First-principles data

[MS0] Ni10Sn3 (P63/m), In replacing Sn, 1 in 6 (remark: doubtful: it includes the strain energy of another functional's geometry): substitution energy E_sub = 0.54 eV
[r²SCAN+rVV10] langasite-type Ba3Ga3Si2NbO14, Sb replacing Si, 1 in 4: substitution energy E_sub = 7.28 eV
[optPBE-vdW] Hf5Te4 (I4/m), P substituting for Te, 1 in 12: substitution energy E_sub = -0.57 eV
[PET-OMat-S (machine-learned potential)] NiAs-type TiSe (P63/mmc), Pd substituting for Ti, 1 in 18: substitution energy E_sub = 1.43 eV
[HSE06 hybrid DFT] Ir7Rh (Fm-3m), Au replacing Ir (next to 10 Ir and 2 Rh), 1 in 28 (remark: doubtful): substitution energy E_sub = 1.07 eV
[rev-vdW-DF2] ordered In0.25Al0.75P (Pm), B replacing Al (site 2 of 3), 1 in 12 (remark: doubtful: it includes the strain energy of another functional's geometry): substitution energy E_sub = 1.70 eV
[PBEsol+D3] Ba4SiCl4 (C2/m), Cs replacing Ba (next to 4 Cl and 2 Si), 1 in 12 (remark: doubtful: it includes the strain energy of another functional's geometry): substitution energy E_sub = 0.94 eV
[GGA-PBEsol] Si11C3 (Cm), As replacing Si (site 7 of 11), 1 in 33: substitution energy E_sub = 0.02 eV
[DFT-LDA] CdSnAsSb (R3m), Zn substituting for Cd, 1 in 7 (remark: doubtful: it includes the strain energy of another functional's geometry): substitution energy E_sub = -0.12 eV
[r²SCAN+D3(BJ)-ATM] Cd5Zn3Se6Te2 (R3m), In replacing Zn (site 1 of 3), 1 in 9 (remark: doubtful: it includes the strain energy of another functional's geometry): substitution energy E_sub = 0.70 eV
[vdW-DF2] Pd13Te3 (Fd-3m), Cu replacing Pd (next to 1 Te), 1 in 26 (remark: doubtful: it includes the strain energy of another functional's geometry): substitution energy E_sub = 0.19 eV
[r2SCAN meta-GGA] NaGaO2 (sodium gallate) (I-42d), Mg replacing Na, 1 in 8: substitution energy E_sub = 0.53 eV
[r2SCAN meta-GGA] Sc5Si2Bi (Fmmm), Zn replacing Si, 1 in 8: substitution energy E_sub = 1.12 eV
[HSE06 hybrid DFT] hexagonal WC (P-6m2), Au substituting for W, 1 in 18: substitution energy E_sub = 6.44 eV
[HSE06 hybrid DFT] In3S4 (I41/amd), Sn replacing In (6-fold site), 1 in 12 (remark: doubtful: this method may have relaxed the cell to another structure than the given one): substitution energy E_sub = 0.11 eV
[GGA-PBEsol] awaruite (Ni3Fe), Cu replacing Ni, 1 in 24: substitution energy E_sub = 0.38 eV
[r2SCAN meta-GGA] HP2-silicon disulfide, Fe replacing Si (site 2 of 3), 1 in 12 (remark: doubtful: it includes the strain energy of another functional's geometry): substitution energy E_sub = 2.44 eV
[r²SCAN+rVV10] Co2Al2Si (P-3m1), Cd substituting for Al, 1 in 12: substitution energy E_sub = 1.90 eV
[GGA-PBEsol] Sr2Pt3Zn4In (C222), Al substituting for Zn (site 1 of 3), 1 in 12: substitution energy E_sub = -0.76 eV
[r2SCAN meta-GGA] Mn2ZnGa (P4/mmm), In replacing Ga, 1 in 8: substitution energy E_sub = 0.65 eV
[r2SCAN meta-GGA] Zn3Mo2O9 (P21/m), Te substituting for Mo (site 2 of 2), 1 in 4: substitution energy E_sub = 5.31 eV
[vdW-DF2] SrNiSi2 (R-3m), In replacing Si, 1 in 16: substitution energy E_sub = 0.74 eV
[r2SCAN meta-GGA] YCu2Zn3 (P6/mmm), Gd substituting for Y, 1 in 6: substitution energy E_sub = 0.19 eV
[SG4] In5P2As2Sb (Cm), Sn replacing In (next to 2 As and 2 P), 1 in 15 (remark: doubtful: it includes the strain energy of another functional's geometry): substitution energy E_sub = 0.83 eV
[r2SCAN meta-GGA] Sr2MgIn2 (P4/mbm), Sn replacing In, 1 in 12: substitution energy E_sub = -0.51 eV
[PET-OMat-S+D3(BJ) (machine-learned potential)] 6H-zinc sulfide, Be replacing Zn (site 2 of 3), 1 in 18: substitution energy E_sub = -0.37 eV
[PET-MAD-S 1.6 (machine-learned potential)] Cs2SnCl2At2 (I4/mmm), Bi substituting for Sn, 1 in 5: substitution energy E_sub = 0.75 eV
[optPBE-vdW] Ca5GaGe2 (I4/mcm), Sb substituting for Ge, 1 in 8 (remark: doubtful: it includes the strain energy of another functional's geometry): substitution energy E_sub = -0.53 eV
[PET-OMat-S (machine-learned potential)] MnFe2Al (I4/mmm), Bi replacing Mn, 1 in 8: substitution energy E_sub = 2.73 eV
[PET-OMat-S+D3(BJ) (machine-learned potential)] Bi5SbS4Te5 (P3m1), N substituting for S (site 1 of 4), 1 in 12: substitution energy E_sub = 2.60 eV
[GGA-PBEsol] K3Zn2F7 (I4/mmm), Sr substituting for K (12-fold site), 1 in 6: substitution energy E_sub = -0.25 eV
[r²SCAN+SOC] LaAu3In4 (P4/mmm), Pd replacing Au (5-fold site), 1 in 12 (remark: doubtful: it includes the strain energy of another functional's geometry): substitution energy E_sub = -0.09 eV